In2AlBAs4 [Amm2, orthorhombic], +1.5% biaxial strain in the (001) plane by r2SCAN meta-GGA => longest B bond length in the first coordination shell 2.345 Å, out-of-plane strain normal to (001) -1.445 %